{"compound": "Cu2I4TeZr", "space_group": "I4", "method": "DFT (PBEsol)", "heat of formation [eV atom⁻¹]": -0.4}
{"compound": "Au3Rb2Sb2Tl", "space_group": "R-3m", "method": "r2SCAN+rVV10", "m_e* [mₑ]": 0.19}
{"compound": "HgMgO2", "space_group": "R-3m", "method": "a calculation of effective masses (r2SCAN on HSE06's structure, without spin-orbit coupling)", "r2SCAN-calculated average m_h* [mₑ]": 2.11, "electron DOS mass [mₑ]": 1.96, "minimum directional electron effective mass [mₑ]": 0.37, "effective electron mass m_n* in the direction of largest mass [mₑ]": 1.29, "CB to CB+1 separation ΔE at the CBM k-point [eV]": 3.15, "DOS effective mass m_d* for holes [mₑ]": 4.60}
{"compound": "CuScCl4", "space_group": "P2/c", "method": "r2SCAN+D4", "volume per atom [Å³ per atom]": 23}
{"compound": "Sr2CaHg2", "space_group": "I4/mmm", "method": "DFT (PBEsol)", "density [g cm⁻³]": 6.33, "density of states at the Fermi energy [per eV per atom]": 0.65}
{"compound": "Li2MgO4Ti", "space_group": "C2", "method": "r2SCAN meta-GGA", "density [g cm⁻³]": 3.48, "energy relative to the most stable decomposition products [meV atom⁻¹]": 23}
{"compound": "AlOs2Th", "space_group": "R-3m", "method": "r2SCAN meta-GGA", "remark": "the magnetic order is undecided", "net magnetization [μB per atom]": 0.3}
{"compound": "F6Hg2Sn", "space_group": "P-1", "method": "r2SCAN+rVV10", "volume per atom [Å³ per atom]": 16}
{"compound": "HgS4Y2", "space_group": "Fd-3m", "method": "HSE06 hybrid DFT", "calculated band gap [eV]": 1.2}
{"compound": "N3YZn3", "space_group": "P63/mmc", "method": "r2SCAN meta-GGA", "net magnetization [μB per atom]": 0.0}
{"compound": "CuNbN2", "space_group": "R-3m", "method": "r2SCAN meta-GGA", "heat of formation [eV atom⁻¹]": -0.6}
{"compound": "Li3S4Ta", "space_group": "Pmmm", "method": "DFT (PBE)", "heat of formation [eV atom⁻¹]": -1.1}
{"compound": "Br3GaSn", "space_group": "R-3", "method": "HSE06 hybrid DFT", "calculated E_g^dir [eV]": 2.47}
{"compound": "Cs3VSe4", "space_group": "I-43m", "method": "HSE06 hybrid DFT", "calculated band gap [eV]": 2.3}
{"compound": "AlO4W", "space_group": "C2/m", "method": "r2SCAN+rVV10 with independent particles and HSE06's gap, at 589 nm", "refractive-index anisotropy Δn at 589 nm (when below the direct energy gap)": 0.519, "refractive index n at 589 nm (below the direct band gap)": 2.43}
{"compound": "BaNa2O4", "space_group": "C2/m", "method": "HSE06 hybrid DFT", "calculated E_g^dir [eV]": 4.72}
{"compound": "Zr4V3O9(PO4)3(P2O7)", "space_group": "P-1", "method": "r2SCAN meta-GGA", "volume per atom [Å³ per atom]": 15}
{"compound": "BCs3P2", "space_group": "C2/c", "method": "r2SCAN+rVV10", "orientation-averaged dn/dp [10⁻³ per GPa]": 40.73, "maximum stress-optic coefficient [per TPa]": 32.8, "max. AOFM for longitudinal acoustic waves [10⁻¹⁵ s³/kg]": 71.98, "maximum Brillouin figure of merit n⁷p²/(ρv) [10⁻⁹ m² s/kg]": 1182}
{"compound": "BeH4Zn", "space_group": "C2221", "method": "G0W0 with spin-orbit coupling", "calculated band gap [eV]": 6.6}
{"compound": "RbTe", "space_group": "Pbam", "method": "r2SCAN meta-GGA", "density [g cm⁻³]": 4.39, "energy relative to the most stable decomposition products [meV atom⁻¹]": -17, "cohesive energy (E_coh) [eV atom⁻¹]": 2.53}
{"compound": "H2PdZr2", "space_group": "I4/mmm", "method": "r2SCAN meta-GGA", "volume per atom [Å³ per atom]": 13}
{"compound": "MgTeO4", "space_group": "P2/c", "method": "r2SCAN+rVV10", "heat of formation [eV atom⁻¹]": -1.8}
{"compound": "AuHS", "space_group": "C2/m", "method": "r2SCAN+D4", "lowest zone-center optical phonon frequency [1/cm]": 58, "highest Γ-point phonon frequency including LO–TO splitting [1/cm]": 2588}
{"compound": "Br3Li2Na", "space_group": "Cmc21", "method": "r2SCAN meta-GGA", "volume per atom [Å³ per atom]": 28}
{"compound": "O3RaSb", "space_group": "Fm-3m", "method": "HSE06 hybrid DFT", "calculated band gap [eV]": 1.4}
{"compound": "SbTl3", "space_group": "R-3c", "method": "linear response in r2SCAN", "EPC constant λ calculated with r2SCAN": 1.22}
{"compound": "Ga2I3", "space_group": "R-3", "method": "r2SCAN+rVV10", "density [g cm⁻³]": 4.62, "energy relative to the most stable decomposition products [meV atom⁻¹]": 13, "cohesive energy (E_coh) [eV atom⁻¹]": 2.52}
{"compound": "B6RhRu3", "space_group": "P3m1", "method": "r2SCAN meta-GGA", "volume per atom [Å³ per atom]": 9}
{"compound": "AlNTi3", "space_group": "P63/mmc", "method": "DFT (PBE)", "net magnetization [μB per atom]": 0.0}
{"compound": "Al2As2Ca", "space_group": "P63/mmc", "method": "r2SCAN+rVV10", "volume per atom [Å³ per atom]": 23}
{"compound": "CuTl2", "space_group": "I4/mcm", "method": "r2SCAN meta-GGA", "net magnetization [μB per atom]": 0.0}
{"compound": "CaS3Sn", "space_group": "R-3", "method": "HSE06 hybrid DFT", "calculated E_g^dir [eV]": 2.85, "measured": "CaS3Sn (orthorhombic, Pnma): band gap 1.72 eV (film)"}